Calculated properties

When BeGeAsP in Cc is calculated with r2SCAN+rVV10, the elastic shear modulus is 65 GPa and the modulus of elasticity in tension is 155 GPa.